K2AgCuCl6 [C2/m, no. 12] was studied in r²SCAN+U+rVV10, where its mean Bader charge (K) equals 0.88 e, its mean Bader charge (Ag) equals 0.82 e, its mean Bader charge (Cu) equals 0.96 e and its mean Bader charge (Cl) equals -0.59 e. PrMn2O5 [Pbam, no. 55] was studied in r²SCAN+U, where its mean Bader charge (Pr) equals 2.27 e, its mean Bader charge (Mn) equals 1.90 e and its mean Bader charge (O) equals -1.21 e. AgCuSe4 [P2/c, no. 13] was studied in r²SCAN, where its mean Bader charge (Ag) equals 0.37 e, its mean Bader charge (Cu) equals 0.51 e and its mean Bader charge (Se) equals -0.22 e. BiZn2IrO8 [Cmmm, no. 65] was studied in r²SCAN, where its mean Bader charge (Bi) equals 2.54 e, its mean Bader charge (Zn) equals 1.46 e, its mean Bader charge (Ir) equals 2.42 e and its mean Bader charge (O) equals -0.99 e. arsenopyrite-type cobalt diantimonide was studied in r²SCAN, where its mean Bader charge (Co) equals -0.22 e and its mean Bader charge (Sb) equals 0.11 e. NpCuPO [P4/nmm, no. 129] was studied in r²SCAN, where its mean Bader charge (Np) equals 2.12 e, its mean Bader charge (Cu) equals 0.23 e, its mean Bader charge (P) equals -1.08 e and its mean Bader charge (O) equals -1.27 e. Within r²SCAN, Ba2Au4Ga3Al [P-4m2, no. 115] is found to have a mean Bader charge (Ba) of 1.31 e, a mean Bader charge (Au) of -1.25 e, a mean Bader charge (Ga) of 0.33 e and a mean Bader charge (Al) of 1.40 e. DyCr2Si2 [I4/mmm, no. 139] was studied in r²SCAN, where its mean Bader charge (Dy) equals 1.56 e, its mean Bader charge (Cr) equals 0.44 e and its mean Bader charge (Si) equals -1.22 e. VSbS2 [C2/c, no. 15] was studied in r²SCAN, where its mean Bader charge (V) equals 1.53 e, its mean Bader charge (Sb) equals 0.47 e and its mean Bader charge (S) equals -1.00 e. PdCuAuIn [F-43m, no. 216] was studied in r²SCAN, where its mean Bader charge (Pd) equals -0.42 e, its mean Bader charge (Cu) equals 0.25 e, its mean Bader charge (Au) equals -0.66 e and its mean Bader charge (In) equals 0.82 e. Ca3Ru4Ge4 [I-43m] was studied in r²SCAN, where its mean Bader charge (Ca) equals 1.41 e, its mean Bader charge (Ru) equals -0.69 e and its mean Bader charge (Ge) equals -0.37 e. Within r²SCAN+rVV10, Ba(OH)Cl·2H2O [P4/nmm] is found to have a mean Bader charge (Ba) of 1.64 e, a mean Bader charge (O) of -1.31 e, a mean Bader charge (H) of 0.62 e and a mean Bader charge (Cl) of -0.81 e.